Calculated properties

We ran HSEsol on NiTiGe half-Heusler (+0.8% [111] uniaxial strain) and found that its m_e* is 0.63 m₀.
When Mo2Re2S3Te5 [P3m1] (at 1.5 GPa) is calculated with rVV10, the density of states N(E) averaged over approximately E_F ± 0.4 eV is 0.497 states/eV per atom, the spin polarisation of the electronic states near the Fermi level is 3.01 % and the maximum atom-resolved spin moment is 0.157 Bohr magnetons.
We ran r2SCAN on tetragonal Al3FeMn2 [P4/mmm] (biaxially strained by -1% in the (001) plane) and found that its density of states N(E) averaged over approximately E_F ± 0.4 eV is 0.622 states/eV per atom, its spin polarisation of the electronic states near the Fermi level is -10.89 % and its maximum atom-resolved spin moment is 2.369 Bohr magnetons.
When ScZr4In [Cmmm] is calculated with rev-vdW-DF2, the mean atomic volume is 22.8 Å3/atom.
We ran PBEsol on Cs2YScSe4 [P-3m1] (+2.4% biaxial strain in the (11-20) plane) and found that its E_strain is 8.252 meV per atom and its average in-plane stress (tensile positive) is 1.855 GPa.
When monoclinic ZrHfS3Se [Pm] is calculated with rev-vdW-DF2, the E_form is -1.63 eV per atom.
When triclinic C4N5O3 [P-1] (under an applied pressure of 4.5 GPa) is calculated with LDA, the density of states N(E) averaged over approximately E_F ± 0.4 eV is 0.192 states/eV per atom.
We ran r²SCAN+D3(BJ) on monoclinic V2WTaC4 [C2/m] (constrained to the ZrWV2C4 lattice) and found that its computed electronic band gap is 0.00 eV.